* ScHf4Zr3N8 (space group R-3m): r2SCAN meta-GGA bulk modulus 264 GPa